First-principles data

crystal & symmetry & system & theory & minimum optical phonon frequency ω$_{min}$ at the Γ point (imaginary modes negative) [cm-1] \\
\hline
CuBaSeF & P4/nmm & cell parameters taken from BaCuTeF & DFT-PBEsol & -40.22 \\